First-principles data

At the DFT-r2SCAN level, the (011) face of AgCdInS₃ (silver cadmium indium sulfide) (C222₁) shows a γ_surf of 0.5 J m⁻². According to DFT-r2SCAN, Mg₃InN (magnesium indium nitride) (Pm3̄m) has a shear modulus of 51 GPa and an E-modulus of 125 GPa.